Calculated properties

Q: What does PBEsol give for the (10-10) surface of ScTiNi (P-62m) (9.1 Å film)?
A: The mean NN distance is 2.418 Å, the distance between the top and bottom atomic planes of the slab is 7.813 Å and the shortest nearest-neighbor distance is 2.236 Å.

Q: What does r²SCAN+D3(BJ) give for a two-dimensional crystal of trigonal HfZrTaS6 (P312) (2L)?
A: The mean NN distance is 2.489 Å, the vertical height h between the lowest and highest atoms is 8.844 Å and the mean interlayer distance is 5.892 Å.

Task: estimate the PBEsol result for orthorhombic In3Te (001) (Pnma) (d_slab = 12.9 Å).
Answer: mean NN distance 3.028 Å, distance between the top and bottom atomic planes of the slab 11.46 Å and shortest nearest-neighbor distance 2.986 Å

Task: estimate the PBEsol result for a (100) slab of Pd2Au2Bi (thickness ≈ 14 Å, indices referred to the ordered cell, Ag substituted for the outermost Au).
Answer: mean NN distance 2.725 Å, vertical height h between the lowest and highest atoms 12.99 Å and nearest-neighbour separation between a substitutional atom and the host film 2.707 Å

Q: What does r²SCAN give for the (11-20) surface of Nb4B2SnAs (P-6m2) (8.3 Å film)?
A: The mean NN distance is 2.338 Å, the distance between the top and bottom atomic planes of the slab is 7.250 Å and the shortest nearest-neighbor distance is 2.174 Å.

Task: estimate the HSE06 result for rhombohedral Li4BaAs2 (11-20) (R-3m) (d_slab = 11.1 Å).
Answer: mean NN distance 2.634 Å, distance between the top and bottom atomic planes of the slab 8.949 Å and shortest nearest-neighbor distance 2.422 Å

Q: What does r²SCAN give for monoclinic Hf2TiC2 (100) (C2/m) (d_slab = 9.5 Å)?
A: The mean NN distance is 2.120 Å, the distance between the top and bottom atomic planes of the slab is 7.971 Å and the shortest nearest-neighbor distance is 1.976 Å.

Q: What does PBEsol give for trigonal CsGeSbBr6 (11-20) (P312) (d_slab = 7.2 Å)?
A: The mean NN distance is 2.702 Å, the distance between the top and bottom atomic planes of the slab is 6.217 Å and the shortest nearest-neighbor distance is 2.436 Å.

Task: estimate the r²SCAN result for the (100) surface of TiNb2Ge2 (P4/mbm) (10.1 Å film).
Answer: mean NN distance 2.612 Å, distance between the top and bottom atomic planes of the slab 8.849 Å and shortest nearest-neighbor distance 2.573 Å

Task: estimate the PBEsol result for a (100) slab of SrTiN2 (around 10 angstroms thick, outermost titanium swapped out for germanium).
Answer: mean NN distance 2.032 Å, vertical height h between the lowest and highest atoms 7.686 Å and nearest-neighbour separation between a substitutional atom and the host film 1.780 Å

Task: estimate the r²SCAN result for cubic Ni8N (111) (Fm-3m) (d_slab = 4.1 Å).
Answer: mean NN distance 1.983 Å, distance between the top and bottom atomic planes of the slab 2.070 Å and shortest nearest-neighbor distance 1.837 Å

Task: estimate the PBEsol result for a (101) slab of Pt4AgCu5 (t_film ≈ 8 Å, surface ∥ parent {501}_tet, Ru replacing the outermost Cu).
Answer: mean NN distance 2.530 Å, vertical height h between the lowest and highest atoms 7.944 Å and nearest-neighbour separation between a substitutional atom and the host film 2.469 Å